P-4m2 GaAlAs2 doped with 1.4×10²¹ cm⁻³ Si (6.25% of the As sites), ordered alloy, periodically repeated neutral dopants, lattice constants fixed at the undoped r2SCAN values, no SOC by HSE06 on r2SCAN geometries (remark: not checked against measurements) → Γ-valley offset from the conduction band edge in the undoped material 0.049 eV, doping-induced shift of the Γ valley relative to the conduction band edge 0.048 eV, EC at 0.94 of ΓM minus E_CBM (undoped host) 0.254 eV, doped-minus-undoped energy of the conduction valley at 0.94 of the way from Γ to M relative to the conduction band edge -0.044 eV
Ge (Fd-3m) substitutionally doped with 1.4×10²¹ cm⁻³ V (3.12 at.%), periodic dopants in the neutral charge state, undoped r2SCAN lattice vectors, spin-orbit effects omitted, bottom of the conduction band taken at L by LAK on r2SCAN geometries (remark: not checked against measurements) → Γ-valley offset from the conduction band edge in the undoped material 0.032 eV, doping-induced shift of the Γ valley relative to the conduction band edge 0.076 eV, conduction valley offset ΔEΔ from the band edge at k/kX = 0.81 in the undoped crystal 0.301 eV, doping-induced change in the Δ-valley energy (k = 0.81 ΓX) relative to the conduction band edge 0.031 eV
Ge (Fd-3m) substitutionally doped with 1.4×10²¹ cm⁻³ Ti (3.12 at.%), periodic dopants in the neutral charge state, undoped r2SCAN lattice vectors, spin-orbit effects omitted, bottom of the conduction band taken at L by LAK on r2SCAN geometries (remark: not checked against measurements) → Γ-valley offset from the conduction band edge in the undoped material 0.032 eV, doping-induced shift of the Γ valley relative to the conduction band edge 0.081 eV, conduction valley offset ΔEΔ from the band edge at k/kX = 0.81 in the undoped crystal 0.301 eV